Calculated properties

Crystal  Space group  Case  Method  Remark  Spin population summed over all Hf atoms [electrons]  Spin population summed over all N atoms [electrons]  Spin population summed over all O atoms [electrons]
o-HfO2  Pca21, no. 29  N-N pair (N(O)–N(O)), net charge +1, electron spin 1/2, host O sites with 3 bonds to Hf averaging 2.10 Å and 3 averaging 2.10 Å, symmetry close to C1  r2SCAN on HSE06 geometries  the electron may be partly the host's own  0.07  0.84  0.09